compound	space group	case	theory	theoretical smallest direct gap [eV]
AlSCl	P3m1	ε = +1.5% along [11̄00], all other strain components zero	revPBE0	5.879
Hg₂Cd₃MgTe₆	P3m1	+2.4% uniaxial strain parallel to [11̄00]	TPSSh	0.736